Crystal  Functional  Result
VN(100)/ScAl₃N₄(010) [wurtzite (11-20)]  r2SCAN+rVV10  minimum atom–atom distance between film and substrate 2.00 Å; interface dipole potential 0.414 eV
Au(110)/SrF₂(111), coincidence cell 3  r2SCAN+rVV10  minimum atom–atom distance between film and substrate 2.60 Å; interface dipole potential 0.704 eV
MoP(101̄0)/LaVO₄(010)  r2SCAN+rVV10  minimum atom–atom distance between film and substrate 1.61 Å; interface dipole potential 0.992 eV
Zr(101̄1)/tetragonal GeO₂(110), coincidence cell 3  r2SCAN+rVV10  minimum atom–atom distance between film and substrate 2.07 Å; interface dipole potential -1.34 eV
PtSi(011)/TaVO₅(100)  r2SCAN+rVV10  minimum atom–atom distance between film and substrate 1.63 Å; interface dipole potential -0.903 eV
Re(0001)/trigonal GeO₂(101̄1)  r2SCAN+rVV10  minimum atom–atom distance between film and substrate 1.96 Å
TiAl₃(101)/HgCdTe₂(001) [zincblende (100)]  r2SCAN+rVV10  minimum atom–atom distance between film and substrate 2.60 Å; interface dipole potential 0.103 eV
FePt(101)/CaMg₂Bi₂(0001)  r2SCAN+rVV10  minimum atom–atom distance between film and substrate 2.60 Å; interface dipole potential 1.72 eV
SrSn₂As₂(0001)/BaZrO₃(100)  r2SCAN+rVV10  minimum atom–atom distance between film and substrate 3.29 Å; interface dipole potential 0.199 eV
TaC(100)/BiOCl(001)  r2SCAN+rVV10  minimum atom–atom distance between film and substrate 3.00 Å; interface dipole potential -0.878 eV
Na₃OCl(110)/BiPO₄(101̄0)  r2SCAN+rVV10  minimum atom–atom distance between film and substrate 2.01 Å
YB₆(110)/AlAs(100), coincidence cell 2  r2SCAN+rVV10  minimum atom–atom distance between film and substrate 2.10 Å; interface dipole potential 1.17 eV
TbHg(110)/AuSn(0001)  r2SCAN+rVV10  minimum atom–atom distance between film and substrate 2.72 Å
TiAlN₂(001) [rock salt (100)]/Mg₂Sn(111)  r2SCAN+rVV10  minimum atom–atom distance between film and substrate 2.24 Å; interface dipole potential -1.37 eV
FePt(100)/LaTaO₄(001)  r2SCAN+rVV10  minimum atom–atom distance between film and substrate 2.02 Å; interface dipole potential 1.84 eV
Fm-3m Au(111) on R3m MoS2(0001)  r2SCAN+rVV10  minimum atom–atom distance between film and substrate 2.88 Å; interface dipole potential 0.473 eV